compound  symmetry  case  theory  remark  result
orthorhombic TaZrMo$_2$P$_4$  Pmm2  -  PET-OMAD-S (machine-learned potential)  -  bulk modulus 188 GPa
tetragonal AgCuCdSiSe$_4$  I$\bar{4}$  uniaxially strained by +1.2% along [110]  SevenNet-0 (machine-learned potential)  without LO-TO splitting  highest zone-center phonon frequency 363 cm-1
trigonal HfTaGaC  P$\bar{3}$m1  -  GGA-PBEsol  -  lowest optical phonon at the zone centre (negative if imaginary) 58.29 cm⁻¹
orthorhombic Na$_3$VS$_2$Se$_2$  Cmm2  -  PET-MAD-S 1.6 (machine-learned potential)  -  shear modulus (Hill average) 4.30 GPa; Young's modulus (Hill average) 11.24 GPa; highest zone-centre vibration of the computed cell 479.4 cm⁻¹; Poisson's ratio (Hill average) 0.308; longitudinal speed of sound in a polycrystal 2.987 km/s; transverse speed of sound in a polycrystal 1.574 km/s